Calculated properties

Calculations on F on S's site in AgAlSeS (space group Cc) with r²SCAN with HSE06 band edges yield a (-/+) charge transition level above the VBM of 1.89 eV and a (-/+) charge transition level below the CBM of 0.79 eV.
With PBE0, we obtain for a vacancy of Al next to a vacancy of N in wurtzite AlN (space group P63mc) a (2+/3+) charge transition level above the VBM of 0.77 eV, a (+/2+) charge transition level above the VBM of 1.56 eV, a (0/+) charge transition level above the VBM of 2.07 eV, a (-/0) charge transition level above the VBM of 2.76 eV and a (2-/-) charge transition level above the VBM of 2.96 eV.
Calculations on N on C's site next to Sc on Si's site in 4H-SiC (space group P63mc) with HSE06 (remark: at or just beyond a band edge in HSE06) yield a (0/+) charge transition level above the VBM of -0.02 eV and a (0/+) charge transition level below the CBM of 3.16 eV.
Calculations on a V_Si-Te_Si pair in diamond cubic Si (space group Fd-3m) with HSE06 (remark: at or just beyond a band edge in HSE06) yield a (+/2+) charge transition level above the VBM of -0.03 eV and a (+/2+) charge transition level below the CBM of 1.17 eV.
Calculations on the point defect Mn_Ga in ordered Ga0.25Al1.75O3 (space group R-3) with HSE06 yield a (0/+) charge transition level above the VBM of 2.56 eV, a (0/+) charge transition level below the CBM of 4.90 eV, a (-/0) charge transition level above the VBM of 3.73 eV, a (-/0) charge transition level below the CBM of 3.72 eV, a (3-/-) charge transition level above the VBM of 7.38 eV and a (3-/-) charge transition level below the CBM of 0.07 eV.
Calculations on N on S's site in Hf2TiS6 (space group C2/m) (site 4i at 0.03 0 0.29) with r²SCAN+rVV10 with HSE06 band edges yield a (-/0) charge transition level above the VBM of 0.01 eV and a (-/0) charge transition level below the CBM of 1.30 eV.
Calculations on a Si_N-C_N pair in β-Si3N4 with r²SCAN yield a (2-/0) charge transition level above the VBM of 3.88 eV.
Calculations on the point defect Ca_Ba in Ba2Ca(BO3)2 (space group C2/m) with r²SCAN with HSE06 band edges yield a (0/+) charge transition level above the VBM of 0.95 eV, a (0/+) charge transition level below the CBM of 4.94 eV, a (2-/0) charge transition level above the VBM of 5.38 eV and a (2-/0) charge transition level below the CBM of 0.52 eV.
With r²SCAN+rVV10 with HSE06 band edges, we obtain for the point defect H_i in cinnabar-type HgTe a (-/+) charge transition level above the VBM of 0.81 eV and a (-/+) charge transition level below the CBM of 0.14 eV.
With DD-RSH-CAM, we obtain for the point defect N_Se in wurtzite-stannite Cu2CdGeSe4 (2a site at (0, 0.7, 0.36)) a (-/0) charge transition level above the VBM of 0.87 eV and a (-/0) charge transition level below the CBM of 0.48 eV.
With HSE06, we obtain for Sn on Ag's site in Ag2SnSe2S (space group Cmc21) (remark: further charges may be stable) a (0/+) charge transition level above the VBM of 0.80 eV and a (0/+) charge transition level below the CBM of 0.01 eV.
With HSE06, we obtain for the point defect Ti_Al in wurtzite AlAs a (0/+) charge transition level above the VBM of 0.56 eV, a (0/+) charge transition level below the CBM of 1.84 eV, a (-/0) charge transition level above the VBM of 1.64 eV and a (-/0) charge transition level below the CBM of 0.75 eV.
With PBE0, we obtain for B on Ge's site in α-quartz GeO2 (space group P3121) (remark: the host may rearrange around B_Ge(+1)) a (0/+) charge transition level above the VBM of 0.81 eV.
With r²SCAN+rVV10 with HSE06 band edges, we obtain for the point defect La_Hg in HgIn4As4Se (space group R3m) a (0/+) charge transition level above the VBM of 0.30 eV and a (0/+) charge transition level below the CBM of 0.00 eV.
Calculations on the point defect V_Cl in LiNbCl6 (space group R-3) with DD-RSH-CAM (remark: further charges may be stable; The perfect crystal gains by a distortion that a defect or a carrier set off in another calculation, so it is probably unstable at 0 K, and these numbers are for the undistorted form) yield a (0/+) charge transition level above the VBM of 3.03 eV and a (0/+) charge transition level below the CBM of 1.23 eV.
With r²SCAN+rVV10 with HSE06 band edges, we obtain for the point defect K_Ba in BaMgTe2 (space group Pnma) (remark: further charges may be stable) a (-/0) charge transition level above the VBM of 0.50 eV and a (-/0) charge transition level below the CBM of 1.45 eV.